{"formula": "In2PSb", "case": "(11-20) film, about 8 Å thick (on the ordered crystal's own axes)", "xc": "DFT-PBE", "unit cell dimension a [angstrom]": 6.932, "unit-cell parameter b [angstrom]": 7.587, "mean nearest-neighbor separation [angstrom]": 2.754, "vertical distance between the top and bottom atoms [angstrom]": 6.312}
{"formula": "CdO", "sg": "Cmc2_1", "case": "+1% biaxial strain in the (11-20) plane", "xc": "DFT-PBEsol", "remark": "doubtful", "unit cell dimension a [angstrom]": 3.586}
{"formula": "AlIn2N3", "sg": "P3m1", "case": "mercury substitutional on aluminum (Hg_Al), 1 of 4 replaced", "xc": "DFT-r2SCAN", "unit cell dimension a [angstrom]": 3.447, "c-axis length [angstrom]": 8.376, "average distance from the impurity site to the 4 nearest atoms [angstrom]": 2.309, "relative variation of the volume per atom [%]": 3.801}
{"formula": "Zn2Cd2S3Te", "sg": "P3m1", "case": "antimony substitutional on tellurium (Sb_Te), 1 of 4 replaced", "xc": "DFT-PBE", "unit cell dimension a [angstrom]": 4.085, "c-axis length [angstrom]": 13.92, "average distance from the impurity site to the 4 nearest atoms [angstrom]": 2.708, "relative variation of the volume per atom [%]": -0.695}
{"formula": "NbTaLi2O6", "sg": "R-3", "xc": "DFT-PBEsol", "unit cell dimension a [angstrom]": 5.166, "c-axis length [angstrom]": 13.73}
{"formula": "InGaPAs", "sg": "I212121", "xc": "DFT-PBEsol", "unit cell dimension a [angstrom]": 5.749, "unit-cell parameter b [angstrom]": 5.752, "c-axis length [angstrom]": 11.58, "volumetric mass density [g/cm³]": 5.037, "mean nearest-neighbor separation [angstrom]": 2.444, "average nearest-neighbor distance around Ga (CN = 4) [angstrom]": 2.429}
{"formula": "RbSn2P3O12", "sg": "R-3", "case": "Bi substituting for Sn (site 2 of 2), 1 in 4", "xc": "DFT-PBEsol", "unit cell dimension a [angstrom]": 8.428, "c-axis length [angstrom]": 24.32, "average distance from the impurity site to the 6 nearest atoms [angstrom]": 2.240, "relative variation of the volume per atom [%]": 2.511}
{"formula": "TiSnSe4", "sg": "P21/m", "xc": "PBE+D3(BJ)", "unit cell dimension a [angstrom]": 8.626, "unit-cell parameter b [angstrom]": 3.685, "c-axis length [angstrom]": 8.851, "volumetric mass density [g/cm³]": 5.713, "mean nearest-neighbor separation [angstrom]": 2.589, "β angle of the conventional unit cell [°]": 94.61}
{"formula": "HgCdSTe", "sg": "R3m", "xc": "DFT-PBEsol", "unit cell dimension a [angstrom]": 4.370, "c-axis length [angstrom]": 21.43}
{"formula": "Sn2STe", "sg": "R-3m", "xc": "DFT-PBEsol", "unit cell dimension a [angstrom]": 4.256, "c-axis length [angstrom]": 20.62, "volumetric mass density [g/cm³]": 6.117, "mean nearest-neighbor separation [angstrom]": 2.947, "shortest interatomic distance d_min [angstrom]": 2.892}
{"formula": "Si2CGe", "sg": "P-4m2", "xc": "DFT-PBEsol", "unit cell dimension a [angstrom]": 3.484, "c-axis length [angstrom]": 9.949}
{"formula": "Cd2PbS3", "sg": "Imm2", "xc": "DFT-PBEsol", "unit cell dimension a [angstrom]": 4.183, "unit-cell parameter b [angstrom]": 13.13, "c-axis length [angstrom]": 6.016, "volumetric mass density [g/cm³]": 5.310, "mean nearest-neighbor separation [angstrom]": 2.562, "shortest interatomic distance d_min [angstrom]": 2.511}
{"formula": "CoRuSi2", "case": "(100) thin film, ≈9-Å-thick layer", "xc": "DFT-PBE", "unit cell dimension a [angstrom]": 4.610, "unit-cell parameter b [angstrom]": 4.612, "mean nearest-neighbor separation [angstrom]": 2.317, "vertical distance between the top and bottom atoms [angstrom]": 8.009}
{"formula": "Ge2Sb2Te5", "sg": "Cm", "xc": "DFT-PBEsol", "unit cell dimension a [angstrom]": 13.35, "unit-cell parameter b [angstrom]": 6.007, "c-axis length [angstrom]": 9.428}
{"formula": "Ti5SiN8", "sg": "I-4", "xc": "DFT-r2SCAN", "unit cell dimension a [angstrom]": 7.013, "c-axis length [angstrom]": 6.915}
{"formula": "HfZr3CN3", "sg": "I4mm", "case": "O substituting for N (next to 1 Hf and 5 Zr), 8.33% O", "xc": "DFT-PBEsol", "unit cell dimension a [angstrom]": 4.564, "c-axis length [angstrom]": 9.166, "average distance from the impurity site to the 6 nearest atoms [angstrom]": 2.349, "relative variation of the volume per atom [%]": 0.078}
{"formula": "LiAg3", "sg": "P63/mmc", "case": "Zn substituting for Li, under +3% of biaxial strain in the (0001) plane, 16.7% Zn", "xc": "DFT-PBEsol", "unit cell dimension a [angstrom]": 5.802, "c-axis length [angstrom]": 4.543, "average distance from the impurity site to the 12 nearest atoms [angstrom]": 2.849, "relative variation of the volume per atom [%]": 0.086}
{"formula": "Sn3GeS4Se4", "sg": "P3m1", "xc": "PBE+D3(BJ)", "unit cell dimension a [angstrom]": 7.394, "c-axis length [angstrom]": 5.885, "volumetric mass density [g/cm³]": 5.202, "mean nearest-neighbor separation [angstrom]": 2.567, "average spacing between neighboring layers [angstrom]": 5.885}
{"formula": "InAlPAs", "sg": "Pm", "xc": "DFT-PBEsol", "unit cell dimension a [angstrom]": 7.075, "unit-cell parameter b [angstrom]": 4.082, "c-axis length [angstrom]": 7.076, "volumetric mass density [g/cm³]": 4.268, "mean nearest-neighbor separation [angstrom]": 2.441, "average nearest-neighbor distance around As (CN = 4) [angstrom]": 2.529}
{"formula": "Al4CuRu", "sg": "P4/mmm", "xc": "DFT-PBEsol", "unit cell dimension a [angstrom]": 4.267, "c-axis length [angstrom]": 5.394, "volumetric mass density [g/cm³]": 4.608, "mean nearest-neighbor separation [angstrom]": 2.518, "average nearest-neighbor distance around Ru (CN = 10) [angstrom]": 2.551}
{"formula": "Al2Ga2PAs3", "sg": "P1", "xc": "DFT-PBEsol", "unit cell dimension a [angstrom]": 3.973, "unit-cell parameter b [angstrom]": 6.874, "c-axis length [angstrom]": 6.875}
{"formula": "Cd4TeSe3", "sg": "P-43m", "xc": "DFT-PBE", "unit cell dimension a [angstrom]": 6.307, "volumetric mass density [g/cm³]": 5.389, "mean nearest-neighbor separation [angstrom]": 2.717, "average nearest-neighbor distance around Te (CN = 4) [angstrom]": 2.821}
{"formula": "SiC", "sg": "Cm", "xc": "DFT-PBEsol", "unit cell dimension a [angstrom]": 16.17, "unit-cell parameter b [angstrom]": 3.085, "c-axis length [angstrom]": 5.430, "β angle of the conventional unit cell [°]": 109.2}
{"formula": "SbBN2", "sg": "R3m", "xc": "DFT-PBEsol", "unit cell dimension a [angstrom]": 2.889, "c-axis length [angstrom]": 17.57, "volumetric mass density [g/cm³]": 6.299, "mean nearest-neighbor separation [angstrom]": 1.729, "shortest interatomic distance d_min [angstrom]": 1.532}